Simulation summary

Crystal; Case; Method; Remark; Defect-induced shift in the Ti 2p binding energy of the same atom [eV]
amorphous HfO2 between Ti3AlC(001) electrodes; "Ti atom (bonded to 1 H at 1.96 Å, 1 O at 2.04 Å, 1 C at 2.12 Å and 3 Al at 2.73 to 3.21 Å; bonded to the added H; in the electrode's outer plane) at interstitial H (0.9 Å outside the electrode's outer plane) in a stack"; LAK ΔSCF on r2SCAN geometries; "atoms' shifts narrowly missed their lab check; one small model of the interface; the stack's own moments are left out"; -0.06